1. tantalum tungsten nitride Ta2WN3 (space group Amm2, No. 38): SevenNet-0 (machine-learned potential) ΔEf -0.70 eV atom⁻¹
2. calcium magnesium rhodium nitride Ca3MgRh4N4 (space group I4/mmm, No. 139): SevenNet-l3i5 (machine-learned potential) ΔEf -0.48 eV atom⁻¹
3. cesium rubidium telluride CsRbTe2 (space group Pmc21, No. 26): LAK (remark: doubtful: it includes the strain energy of another functional's geometry) ΔEf -1.02 eV atom⁻¹
4. Cs2NaGaH6 (space group Fm-3m): MS-PBEl ΔEf -0.12 eV atom⁻¹
5. LaAgF4 (space group P4/mmm): WC ΔEf -3.09 eV atom⁻¹
6. Ag3AuGa2La2Mg2 (space group C2, No. 5): TM (remark: doubtful: the cell isn't fully relaxed) ΔEf -0.33 eV atom⁻¹
7. Au2PdCuIn2 (space group P-4m2): r2SCAN ΔEf -0.16 eV atom⁻¹
8. calcium silver selenide CaAg2Se4 (space group I41/a, No. 88): r2SCAN ΔEf -0.60 eV atom⁻¹
9. TiTaMoIr intermetallic (space group F-43m, No. 216): PET-OMat-S (machine-learned potential) ΔEf -0.57 eV atom⁻¹
10. AsGe5Ta3 (space group C2, No. 5): r2SCAN ΔEf -0.18 eV atom⁻¹
11. lithium magnesium mercury arsenide LiMgHgAs (space group F-43m, No. 216): HSE06 ΔEf -0.42 eV atom⁻¹
12. hafnium zirconium lead oxide Hf2ZrPbO8 (space group I-4, No. 82): r2SCAN ΔEf -3.02 eV atom⁻¹
13. Au3NbSeTe3 (space group R3m): optB88-vdW ΔEf -0.18 eV atom⁻¹
14. Br2ClY (space group C2/m, No. 12): LDA ΔEf -2.30 eV atom⁻¹
15. Y2ScNiCu2Al3 (space group Amm2): r2SCAN+rVV10 ΔEf -0.53 eV atom⁻¹
16. calcium magnesium sulfide CaMgS2 (space group R-3m, No. 166): PET-OMAD-S (machine-learned potential) ΔEf -1.84 eV atom⁻¹